Calculated properties

[ωB97M-V/C-PCM//B3LYP-D4] oxidation of the Si–Si bond in the silicon cluster model SiH2(SiH3)-SiH3 by HO2⁻ in aqueous solution, 2 extra explicit H2O, [etchant] = 1 M, multistep oxidation pathway (remark: this method missed its lab check; the vibrations don't confirm a saddle): Gibbs energy of activation Δ‡G for TS1 measured from the isolated reactants (formation of the Si-O bond, 25 °C) = 29.4 kJ/mol